Calculated properties

In4GaSb2As3 [Cm, No. 8] ((100) in-plane biaxial strain of -1%) was studied in HSE06 hybrid DFT, where its theoretical energy gap equals 0.22 eV. Pd3NiAu2 [P4/mmm, No. 123] (spin-polarized, FM) was studied in DFT (PBEsol), where its atomic volume equals 14.7 Å³ per atom. Within CAM-B3LYP, KPH [P1, No. 1] (+1.5% strain applied along the [100] axis) is found to have a theoretical energy gap of 5.56 eV. Within MACE-MPA-0 (machine-learned potential), Mg2Cd2S3Se [Cmm2, No. 35] is found to have an atomic volume of 25.7 Å³ per atom. Within BLYP, YCuF6 [R-3m, No. 166] (remark: doubtful; without LO-TO splitting) is found to have a highest optical phonon frequency at Γ of 537 cm-1. ScRh4In3 [Pmmm, No. 47] (-3% strain applied along the [010] axis) was studied in CHGNet 0.3.0 (machine-learned potential), where its atomic volume equals 17.0 Å³ per atom. Within DFT (PBEsol), Rb2KNbO4 [I-42m, No. 121] is found to have a c13 of 28.17 GPa, a c33 of 51.85 GPa, a c44 of 9.16 GPa, a Poisson's ratio (Hill) of 0.371, a longitudinal wave velocity of the polycrystalline aggregate of 3.653 km s⁻¹ and a transverse sound velocity v_t of the polycrystalline aggregate of 1.654 km s⁻¹. Within DFT (PBEsol), NiCrSb2 [P63/mmc, No. 194] (remark: not the ground state) is found to have a mean density of states in a window of roughly ±0.2 eV centred on E_F of 0.808 states/eV per atom, a spin polarisation of the electronic states near the Fermi level of -6.18 %, a Voigt–Reuss–Hill shear modulus of 44.20 GPa, a modulus of elasticity (Hill average) of 111.5 GPa, a c11 of 108.0 GPa and a c12 of 45.43 GPa. Within TASK, EuFCl [P4/nmm, No. 129] is found to have a magnetization M of 2.33 μB per atom. Within rev-vdW-DF2, PtWS4 [C2/m, No. 12] is found to have a mean density of states in a window of roughly ±0.2 eV centred on E_F of 0.471 states/eV per atom. Within DD-RSH-CAM, LiO2I [Cmcm, No. 63] is found to have a theoretical energy gap of 2.96 eV. Within DFT (PBEsol), In2Ga2Te3S [Cmcm, No. 63] is found to have a total-energy difference E − E(ordered Fmm2) of 1.008 meV per atom.